Calculated properties

La on Ta's site in amorphous Ta50C25N25, mean over sites by DFT (r2SCAN) (remark: a learned potential made the glass) => q_Bader(La) 1.36 e, Bader atomic volume of La 17.5 Å3, atomic magnetic moment of La 0 μ_B, distance from La to its nearest neighbor 2.36 Å
amorphous indium-zinc oxide (2:1 In:Zn), O atom (of a hydroxyl; neighbours In at 2.13 Å (which has 6 O), In at 2.16 Å (6 O); H at 0.992 Å; 0.99 Å from the defect) at interstitial H (charge +1; as a hydroxyl; nearest metals In at 2.6 Å, In at 2.7 Å, In at 3.0 Å, In at 3.1 Å and In at 3.1 Å) by LAK with a full core hole on r²SCAN geometries (remark: such values missed their lab check; a learned potential made the glass; includes a lasting rearrangement of the glass) => O K-edge NEXAFS onset shift referenced to the same atom without the defect 1.85 eV, centre-of-gravity shift of the O K-edge absorption spectrum with respect to the same atom in the defect-free cell 1.21 eV
sinoite (disilicon dinitride oxide), complex formed by B substituting for Si and a vacancy on the N sublattice (B_Si–V_N), most stable configuration of each charge state by hybrid DFT (HSE06) (remark: not checked against measurements) => change in defect formation energy at -1.5% volumetric strain under hydrostatic deformation, charge state 0 -146 meV, change in defect formation energy at +1.5% volumetric strain under hydrostatic deformation, charge state 0 146 meV, ΔE_form (-2% biaxial strain, (001) plane, q = 0) -228 meV, ΔE_form (+2% biaxial strain, (001) plane, q = 0) 188 meV, change in defect formation energy at -1% strain under uniaxial stress along [100], charge state 0 -51 meV, change in defect formation energy at +1% strain under uniaxial stress along [100], charge state 0 41 meV
Nb2N (P-31m), Pd migration by the vacancy mechanism, on Nb's site, paired with a vacancy of Nb by DFT (r2SCAN) (remark: not checked against measurements; activation energies built on it missed their lab check) => migration energy in the (001) plane 3.11 eV, E_m (3D), upper bound 3.24 eV, E_saddle,max (solute hops) − E_min (solute–vacancy pair) 0.91 eV
fluorinated m-HfO2 (001) slab, 7.6 bridging F/nm², then 5.7/nm² O each exchanged for 2 F, recoil ejection of HfF from the surface, Hf at z_top − 1.61 Å (z_top = highest atom), HfF kicked as one unit along the outward normal, bonded to the surface via 2 Hf-O and 5 Hf-F, A = 1.06 nm², T = 0 K by HSE06 on r²SCAN geometries (remark: not checked against measurements) => rigid separation energy of neutral HfF from the surface (no atoms relaxed) 21.70 eV
diffusion of the pair of substitutional Sb and a vacancy on Si sites along the (131) twin boundary in C54 TiSi2, with a the shortest axis and c the longest by DFT (r2SCAN) (remark: not checked against measurements) => E_seg relative to the same defect in bulk TiSi2 (negative = bound) -1.35 eV
α-quartz silica (P3_221), complex formed by Hf substituting for Si and Zr substituting for Si (Hf_Si–Zr_Si), charge -1, spin 1/2, about C1 symmetry, nucleus: Si with 4 O at 1.58 to 1.63 Å, 5.16 Å from the atom with the most spin by hybrid DFT (HSE06) (remark: a lower, rearranged state exists) => atomic spin population (Voronoi partitioning) 0.004 electrons, PAW-sphere s spin population of the atom 0.001 electrons, net p-electron spin within the atom's projector augmented-wave sphere 0.002 electrons, d contribution to the site's PAW-sphere spin magnetisation 0.001 electrons
adsorbate-free Ir (111) facet, O atom (in C10H9Co2O4; bonded to C; O-C 1.14 Å; one of 2 alike) of reacted dicobalt hexacarbonyl tert-butylacetylene (split into C10H9Co2O4 (on Ir), 2 × CO (on Ir) and H (on Ir)), surface concentration Γ = 0.63 nm⁻² by r²SCAN ΔSCF on r²SCAN+rVV10 geometries (remark: not checked against measurements; other products may be lower) => initial-state part of the O 1s shift (relative to O bonded to C in gaseous CCTBA, after adding the adsorbate-free surface's work function) 0.38 eV
c-boron nitride, Cl substituting for N (Cl_N), net charge +2 e by HSE06 (partly with r²SCAN force constants) + T-matrix (remark: not checked against measurements; the defect's scattering is probably a little low; a charged defect's resonance can depend on the cell's size; from a small supercell, whose images affect the defect strongly) => lowest phonon scattering resonance frequency (sharp or broad) from phase-shift analysis 12 THz
amorphous In-Ga oxide (In:Ga = 1:1), O atom (bonded to 1 In and 2 Ga; 2.51 Å from the defect) at an O vacancy (charge +2; the missing O was bonded to 3 Ga; nearest metals Ga at 2.0 Å, Ga at 2.2 Å, Ga at 2.3 Å, Ga at 3.2 Å and In at 3.5 Å) by DFT (r2SCAN) (remark: such values missed their lab check; a learned potential made the glass) => electric quadrupole coupling constant C_Q of the O-17 nucleus 6.07 MHz, electric-field-gradient (EFG) asymmetry η 0.54
alpha-quartz germanium dioxide, Mg substituting for Ge (Mg_Ge), overall spin moment 0 μB when the defect charge is 0, 1 μB when it is -1, metastable arrangement when it is -1 by HISS (remark: it has rearranged away from the named sites; one vibration describes it poorly; such barriers missed their lab check, and real ones can be far lower) => classical activation energy for electron capture at charge 0, from the CC diagram 0.52 eV
monoclinic ZrO2 (P21/c), C on O's site next to N on O's site, charge +1, at a 3-fold site of O, C1 symmetry, local vibrational mode: the only one, mainly a stretch of N-C by RPBE at r²SCAN's lattice (remark: its lab check passed, but had no case like this) => harmonic frequency 1478 cm-1
amorphous gallium-zinc oxide (1:1 Ga:Zn), Zn atom (bonded to 4 O; to 3 O without the defect; 3.19 Å from the defect) at an O vacancy (charge +2; the missing O was bonded to 2 Ga and 1 Zn; nearest metals Zn at 1.8 Å, Ga at 2.0 Å, Ga at 2.4 Å, Ga at 3.0 Å and Zn at 3.2 Å) by HSE06 on r²SCAN geometries (remark: such values missed their lab check; a learned potential made the glass) => ⁶⁷Zn C_Q 23.1 MHz
Li interstitial in a-Ti35Al15N50, relaxed from the largest voids, site-averaged by DFT (r2SCAN) (remark: a learned potential made the glass) => Bader effective charge of Li at its stable site, positive for electron loss 0.87 e, atoms-in-molecules (AIM) volume of Li at its stable site 3.1 Å3, Li magnetic moment at the energy minimum 0 μ_B, nearest-neighbour distance from Li at its equilibrium position 2.01 Å
HfZrO4 (Pc), Y on Zr's site next to interstitial H, polar orthorhombic phase, Hf and Zr in alternate (001) planes, charge -2, atom: Hf with 1 H at 2.01 Å and 7 O at 2.02 to 2.26 Å, 2.0 Å from the defect by r²SCAN ΔSCF (remark: such values missed their lab check, which had only other elements; the frozen core may make Hf's shifts 10 to 20% too large) => Hf 4f core-electron binding energy shift (ΔCEBE) relative to the pristine lattice -0.56 eV, initial-state component of the hafnium 4f XPS chemical shift, referenced to the defect-free host -0.45 eV, final-state relaxation contribution to the Hf 4f BE shift from the perfect-lattice value -0.11 eV
Ti(0001) (clean surface), ordered monolayer of the phosphonic acid C4H11O3P (R-PO(OH)2 → RPO3H* + ½ H2, R = butyl) by optB88-vdW on rev-vdW-DF2 geometries (remark: this kind of calculation missed its lab check; r2SCAN+rVV10's magnetism here may be an artefact; at one density or more, without spin, though the layer may be magnetic; at one density or more, a packing that reacted further is lower, so the layer may not last) => coverage Γ of lowest E per molecule (tested at 3.37, 3.85 and 4.49) 3.37 molecules/nm²
amorphous Ga-Zn oxide (Ga:Zn = 2:1), Ga atom (bonded to 5 O at 1.82 to 2.22 Å), defect-free, quenched sample 3 by DFT (r2SCAN) (remark: such values missed their lab check; a learned potential made the glass) => gallium-71 quadrupolar coupling C_Q -18.8 MHz, electric-field-gradient (EFG) asymmetry η 0.82
F_O defect in a-In-Zn-O (In/Zn = 5/1), O site, original bond lengths 2.07 Å (Zn) and 2.16, 2.19, 2.33 Å (In) by DFT (r2SCAN) (remark: a learned potential made the glass; not checked against measurements; one site in one model; includes a lasting rearrangement of the glass) => Fermi level, counted upwards from the conduction band minimum, at which the ion takes two electrons and parts into a neutral O vacancy and a distant ion (charge +1) 1.56 eV
fluorinated rutile SnO2(110) (9.3 F/nm²), reaction Sn* + 4 F* + THF(g) → Sn vacancy + SnF4(THF)(g) at a top Sn atom (originally bonded to 5 O and 1 F), 1.29 nm² supercell by HSE06-D3(BJ)//r²SCAN+rVV10 (remark: not checked against measurements; sensitive to the slab's thickness) => net reaction energy per atom removed 4.73 eV
Ta(110) (clean surface), ordered monolayer of the carboxylic acid C13H10O2 (R-COOH → RCOO* + ½ H2, R = biphenyl-4-yl), 2-molecule cell, 4.35 molecules/nm² by rev-vdW-DF2 (remark: this kind of calculation missed its lab check; such changes were mostly too negative; a carboxylate has bent over, and binds through its carbon too) => WF shift vs. uncoated substrate -1.22 eV
gas-phase oxidative addition Ir(EtCp)(CO) + CH3CH2I → Ir(C2H5)(EtCp)I(CO) by transition-state theory with Eckart tunneling on PBE0-D3(BJ)//ωB97X-D3(BJ) (remark: the same calculation in ωB97M-V missed its lab check on rates; needs a change of spin, so may be far slower; overstated, as the saddle lies below the reactants; may be far slower at low pressure; a path in another spin may be far faster; strong spin-orbit coupling is left out; backside and radical paths weren't searched) => log10 of the high-pressure rate constant k_∞ (cm³ molecule⁻¹ s⁻¹) on the singlet potential energy surface at T = 100 °C -10.9, log10 of the high-pressure rate constant k_∞ (cm³ molecule⁻¹ s⁻¹) on the singlet potential energy surface at T = 200 °C -12.1, log10 of the high-pressure rate constant k_∞ (cm³ molecule⁻¹ s⁻¹) on the singlet potential energy surface at T = 300 °C -12.8, log10 of the high-pressure rate constant k_∞ (cm³ molecule⁻¹ s⁻¹) on the singlet potential energy surface at T = 400 °C -13.3
H/Ru(0001) (1 ML, fcc hollow), C atom (in C8H23N2Si; bonded to 3 H and C; 4.0 Å above the adsorbate-free surface's top heavy atom; one of 2 alike) of reacted SiH2(NEt2)2 (turned into C8H23N2Si (with H from the slab, on Ru)), surface concentration Γ = 0.63 nm⁻² by r²SCAN on r²SCAN+rVV10 geometries (remark: other products may be lower) => ground-state partial charge on C from Bader analysis 0.01 e, spread of the C 1s initial-state shifts across like atoms (highest minus lowest) 0.08 eV
clean InP(110), surface In atom (bonded to 3 P, and to As of the adsorbate; 0.5 Å below the adsorbate-free surface's top heavy atom) beside intact adsorbed AsH3, surface concentration Γ = 0.68 nm⁻² by r²SCAN+rVV10 => length of the In–P bond 2.53 Å, bond length between surface In and adsorbate As 2.87 Å
Ca at the coincidence interface of Cu(111) with Ru(0001), most stable site, one solute atom per 0.72 nm², matched at 13:12 surface cells, rotated by 16.1°, Ru strained by -2.7% and -2.7% by DFT (r2SCAN) (remark: an idealized interface, with no sites tried inside the Ru) => d_min(Ca-Ru) at the Ca solute 2.49 Å, d_min(Ca-Cu) at the Ca solute 2.67 Å, Q_Bader(Ca solute) 1.19 e, calcium solute atomic volume from Voronoi analysis 14.5 Å3